Task: estimate the r2SCAN+rVV10 result for the band of the N-H stretch of hydrogen-bonded NH bonded to Al and Hf (one mode per cell) at the reacting site after the step N-H* + HfCl4 → N-HfCl3* + HCl on AlN(10-10), with one NH2 on each top Al and one H on each top N (0.9 nm² cell) (remark: noisy force constants; the product may have lower forms).
Answer: Cartesian interatomic force constant along the bond 34.5 eV/Å²